Crystal & Symmetry & System & Method & Result \\
\hline
ordered Hf0.5Ti0.5W2 & F-43m & - & DFT-r2SCAN & density of states N(E) averaged over approximately EF ± 0.2 eV 0.375 states/eV per atom \\
Ti2NbN3 & P-3m1 & keeping the Zr2NbN3 lattice & DFT-PBEsol & density of states N(E) averaged over approximately EF ± 0.2 eV 0.559 states/eV per atom \\
AuCuSn2 & Imm2 & [010] axis strained uniaxially by -0.5% & optB88-vdW & cell volume per atom 22.0 Å3/atom \\
Ge3HfTi2O9 & P4mm & - & rVV10 & formation enthalpy -2.40 eV atom⁻¹ \\